First-principles data

Formula & Space group & System & Theory & Remark & Result \\
\hline
β-silicon carbide & - & vacancy on the carbon sublattice (V_{C}), net magnetization 0 μB (q = +2), 1 μB (q = +1) & r2SCAN meta-GGA & such values missed their lab check & lattice relaxation energy in charge state +2, starting from the relaxed structure of charge state +1 0.56 eV; Huang–Rhys factor in charge state +2, starting from the geometry of charge state +1 12; effective vibrational quantum ħΩ at charge +2 along the generalized coordinate Q between charge states +2 and +1 41 meV; effective vibrational quantum ħΩ at charge +1 along the generalized coordinate Q between charge states +2 and +1 38 meV; full width at half maximum of the emission band at 0 K for hole capture at charge +1 0.40 eV \\
the gas-phase dissociative electron attachment e⁻ + ZrCp(OH)2 → ZrCp(OH)⁻ + OH & - & - & CCSD(T)//ωB97X-D3(BJ) & not checked against measurements; a ground state's spin is unsure & reaction threshold energy from thermochemistry at 0 K 5.21 eV \\
substitutional Ga on the Si site near the interface of Si3N4 on the polar faces of Al0.25Ga0.75N & - & Al0.25Ga0.75N(0001) metal face/a-Si3N4 interface 1, 4.0 Å into the Si3N4, at a site bonded to 4 N & HSE06 hybrid DFT & one site in one model; a metastable level; the glass itself may hold the carrier; this method missed its lab check & Fermi level position above the Al0.25Ga0.75N VBM where the stable charge state changes between 0 and -1 0.99 eV; (0/-1) charge transition level below the CBM of Al0.25Ga0.75N 2.74 eV; (0/-1) charge transition level above the a-Si3N4 VBM 0.41 eV; trap level (0/-1) below E_C of a-Si3N4 4.03 eV \\
amorphous Al2O3 on the (-201) surface of β-Ga2O3 & - & O atom (bonded to 3 Al at 1.73 to 1.87 Å; 2.4 Å from the defect's centre; 2.0 Å into the amorphous Al2O3 from the interface) at an O vacancy (charge +2; 1.0 Å into the amorphous Al2O3 from the interface) in a stack & HSE06 ΔSCF & atoms' shifts narrowly missed their lab check; one small model of the interface; the glass has partly ordered; includes this model's interface dipole & ΔBE of the O 1s level relative to the mean β-Ga2O3 line without the defect 1.45 eV \\
gaseous CoCp(CO)(py) & - & name: carbonyl(cyclopentadienyl)(pyridine)cobalt & PBE0-D3(BJ)//ωB97X-D3(BJ) & not checked against measurements; a ground state's spin is unsure & vertical IP 6.08 eV; adiabatic IP 5.55 eV; EA (vertical) 0.31 eV; adiabatic electron affinity E_ea 0.70 eV \\
carbon-doped oxide (SiCOH) with one CH3 per Si (amorphous Si22C22O33H66 model) & - & reaction Si-O + CH3OH → Si-OCH3 + H-O of one molecule with one Si-O bond, for one 1.63 Å Si–O bond selected for low transition-state energy, attacked Si coordinated by 3 O and 1 C, leaving O by 2 Si, Si–O–Si angle 132° & PBE0-D3(BJ) on r²SCAN+rVV10 geometries & the glass is a bond-switching model; the highest of 2 saddles & calculated zone-center band gap of the transition-state supercell 7.33 eV \\
a-In–Ga–Zn–O with cation ratio In:Ga:Zn = 2:1:3 & - & O atom (bonded to 2 In and 2 Zn; 2.52 Å from the defect) at interstitial H (charge -1; as a hydroxyl; nearest metals Zn at 2.1 Å, Zn at 2.3 Å, Zn at 2.4 Å, In at 2.5 Å and In at 2.7 Å) & HSE06 on r²SCAN geometries & such values missed their lab check; a learned potential made the glass; the structure isn't a minimum in HSE06; metals trap two of the electrons, and in HSE06 such forms are almost never as stable as charge +1; includes a lasting rearrangement of the glass & oxygen-17 quadrupolar coupling C_Q 3.31 MHz \\
interstitial hydrogen near the interface between Al2O3 and Ge(001) & - & 0.7 Å into the amorphous Al2O3 from interface 1, the upper (001) face of Ge against Al2O3, bonded to 1 O at charge +1, bonded to 1 O at charge -1 & r2SCAN meta-GGA & one site in one model; one charge is only metastable; includes a wider rearrangement of the stack; the H stays a proton, with its electrons on the stack's own atoms; its depth differs with its charge; the same calculation in HSE06 missed its lab check & E_t − E_v (+1/0), Ge 1.60 eV; E_t − E_v (0/-1), Ge -1.24 eV \\
SiH4 adsorbed on Si-terminated PtSi(011) (axes b < a < c) precovered with 10.1 F per nm² & - & 1.58 nm² cell & rev-vdW-DF2 & the surface itself rearranges; the layer rearranges into a lower form than its reference; an adsorbed state may be short-lived; it may split as it lands; the layer has a lower arrangement that the search missed; may include a further rebuilding of the surface & total net Bader charge summed over the adsorbate atoms 0.02 e; ΔΦ (after minus before adsorption) 0.02 eV; highest harmonic wavenumber of the adsorbate 2191 1/cm \\
Si–H hydrolysis of SiH3-H (aqueous, H3PO4-assisted) & - & extra explicit H2O: 3, etchant: 1 mol/L, pathway: direct, no adduct & PBE0-D3(BJ)/SMD//B3LYP-D4 & this method missed its lab check & Gibbs energy change ΔG for forming the prereaction complex from the separated reactants at 25 °C 26.5 kJ mol⁻¹; ΔG‡ vs. separated reactants (Si–O formation, Si–H cleavage, 4 H transfers, 25 °C) 116.7 kJ mol⁻¹; relative free energy of the product complex (PC) at 25 °C, with the sum of the isolated reactants set to zero -27.8 kJ mol⁻¹ \\
clean Mo(110) & - & one impact of a neutral 25 eV H atom, normally incident, aimed 0.87 Å from a top-layer Mo atom and 0.84 Å from one 2.1 Å deep, substrate temperature 0 K, depths relative to the highest substrate atom, negative above it & r²SCAN molecular dynamics & the slab is thin for this impact; one trajectory, not a mean; leaves out the loss to the electrons, which may be larger & depth of the incident particle at 0.1 fs -2.71 Å; depth of the incident particle at 1 fs -2.08 Å; depth of the incident particle at 1.9 fs -1.45 Å; depth of the incident particle at 2.8 fs -0.82 Å; depth of the incident particle at 3.8 fs -0.23 Å; depth of the incident particle at 4.7 fs 0.26 Å \\
wurtzite-type GaN with magnesium substituted on 4.17% and tin on 4.17% of the cation sites & - & zero stress, one Ga44Mg2Sn2N48 SQS supercell, coherent switching path through the planar layered-hexagonal structure & r²SCAN+rVV10 & this method missed its lab check; real films switch at far lower fields & intrinsic E_c from the steepest slope of the path (forward) 38.8 MV/cm; homogeneous-switching coercive field from the path's steepest slope, backward 38.2 MV/cm \\
divanadium nitride & P-31m, no. 162 & Sb in solid solution, chemical potentials bounded by the elemental phases or spontaneous vacancy formation, competing compounds not considered & RPBE on r²SCAN geometries & not checked against measurements & equilibrium E_a for interstitial diffusion from the ground-state site, V-rich 4.65 eV; equilibrium E_a for interstitial diffusion from the ground-state site, N-rich 5.92 eV \\
GaN & F-43m & cleavage on the (110) plane, cut between atomic planes 1.59 Å apart, with Ga and N outermost on both sides & r2SCAN meta-GGA & - & traction at a rigid opening displacement of 0.15 Å 23.0 GPa; traction at a rigid opening displacement of 0.3 Å 34.6 GPa; traction at a rigid opening displacement of 0.45 Å 38.5 GPa; traction at a rigid opening displacement of 0.52 Å 38.8 GPa; traction at a rigid opening displacement of 0.6 Å 38.3 GPa; traction at a rigid opening displacement of 0.8 Å 34.2 GPa \\
β-gallia & C2/m, no. 12 & vacancy–carbon complex (V_{O}–C_{O}), charge -1, spin 1/2, on the O site with 3 Ga at a mean 1.91 Å and the O site with 4 Ga at a mean 2.01 Å, about Cs symmetry, nucleus: Ga with 3 O at 1.86 to 1.89 Å, with the most spin & PBEsol on HSE06 geometries & this charge is never the stable one & ⁶⁹Ga quadrupole coupling constant -10.3 MHz; integrated spin magnetization in the atom's Voronoi volume 0.462 electrons \\
amorphous In-Zn oxide (In:Zn = 5:1) & - & Zn atom (bonded to 4 O; 3.82 Å from the defect) at an O vacancy holding one H (charge -1; as H on metal; the missing O was bonded to 3 In; nearest metals In at 1.8 Å, In at 2.1 Å, In at 2.4 Å, In at 3.4 Å and In at 3.6 Å) & HSE06 on r²SCAN geometries & such values missed their lab check; a learned potential made the glass; it may ionize in a larger cell; metals trap two of the electrons, and in HSE06 such forms are almost never as stable as charge +1 & zinc-67 quadrupolar coupling C_Q -20.2 MHz \\
palladium silicide & P-62m, no. 189 & Fe2P prototype, [0001] tensile loading, all other stresses zero & GGA-PBEsol & - & true stress at 1% tensile strain 0.72 GPa; true stress at 2.5% tensile strain 1.76 GPa; true stress at 5% tensile strain 3.77 GPa; true stress at 7.5% tensile strain 5.64 GPa; true stress at 10% tensile strain 8.14 GPa \\
a-GeSe & - & reaction Ge-Ge + HCl → Ge-Cl + H-Ge of one molecule with one Ge-Ge bond, at one 2.52 Å bond picked as typical, with the attacked Ge bonded to 4 Ge, and the leaving Ge to 2 Se and 2 Ge at angles of 85°, 114° and 120° to the bond & PBE0-D3(BJ) on r²SCAN+rVV10 geometries & a learned potential made the glass & calculated E_g (Γ point, unreacted cell without the molecule) 1.97 eV; calculated reactant-state energy gap of the cell at the Gamma point (molecule alongside) 1.95 eV; calculated zone-center band gap of the transition-state supercell 1.74 eV; calculated zone-centre energy gap of the cell at the product geometry 1.92 eV \\
H3PO4-induced splitting of SiF3-OSiH3 (SiO2 model cluster) at its Si–O bond with H3O⁺ as co-reactant under aqueous conditions & - & extra explicit H2O: 3, etchant: 1 mol/L, preassociated, mechanism: associative & ωB97M-V/SMD//B3LYP-D4 & this method missed its lab check; no saddle was found, so a constrained structure stands in for it & free energy at 25 °C of the third activated complex (cleavage of the Si-O bond) with the separated reactants taken as zero 60.8 kJ mol⁻¹ \\
O interstitial near where Al2O3 meets the (0001) face of GaN & - & 0.0 Å into the GaN from interface 2, the N face, (000-1), of GaN against Al2O3, bonded to 3 Ga at charge +2, bonded to 3 Al at charge -2 & TASK & one site in one model; not converged with the cell's size; its depth differs with its charge; the same calculation in HSE06 missed its lab check & effective correlation energy U_eff at charge state -1 -1.18 eV \\
bare wurtzite ZnO(10-10) surface & - & F atom (in FN; bonded to N) of reacted NF3 (split into FN (on O) and 2 × F (on Zn)), adsorbed at a surface density of 0.75 × 10¹⁴ per cm² & r²SCAN+rVV10 & other products may be lower & internuclear distance of the fluorine-nitrogen bond 1.43 Å; height above the topmost non-hydrogen atom of the adsorbate-free surface 2.1 Å \\
cubic zinc telluride & - & aluminum–aluminum complex (Al_{Zn}–Al_{Zn}), global-minimum configuration found for each charge state & DD-r²SCAN & the pair may not be bound; not checked against measurements & (0/2+) CTL above the VBM 1.83 eV; linear pressure coefficient of ε(+2/0) − E_VBM -23 meV/GPa; pressure coefficient of E_C − ε(+2/0) 128 meV/GPa \\
amorphous InGaZnO4 with 6.9 OH/nm² & - & band of the antisymmetric C-H stretch of CH3 bonded to Si (4 modes per cell) at the reacting site before the step O-H* + O-SiMe2(NMe2)* → (O)2SiMe2* + HNMe2 (earlier: SiMe2(NMe2)2 binds at O-H and loses NMe2 as HNMe2), 1.2 nm² per periodic cell & GGA-PBEsol & not checked against measurements; one small patch, and a learned potential made the glass & per-cell infrared absorption intensity for light polarized normal to the surface 3.9 km/mol \\
free-standing TiO2(110) thin film (rutile, P42/mnm, 6 cation layers) & - & (2×1) surface supercell, unpassivated, 2 Sc_Ti + 1 V_O per 38 Å², dopants in the top cation layer & r²SCAN on r²SCAN+rVV10 geometries & not checked against measurements & solution energy (taking up bixbyite Sc2O3 and giving off rutile TiO2) 0.775 eV per Sc; doping-induced shift of the dopant-side vacuum level relative to the far-side vacuum level -0.67 eV \\